Computed values

amorphous InGaZnO4 of low density (5.53 g/cm³), O atom (bonded to 2 In and 1 Ga; 3.48 Å from the defect) at interstitial H (charge -1; as H on metal; nearest metals In at 1.8 Å, In at 2.0 Å, In at 3.3 Å, Zn at 3.4 Å and Ga at 3.4 Å); HSE06 on r²SCAN geometries (remark: such values missed their lab check; a learned potential made the glass; usually not the lowest form at this charge); quadrupole coupling C_Q of ¹⁷O: 5.24 MHz
gas-phase dissociation YH2(OH)⁺ (rearranged) → YH2 + OH⁺; ωB97M-V//ωB97X-D3(BJ) (remark: not checked against measurements); dissociation energy at 0 K: 11.49 eV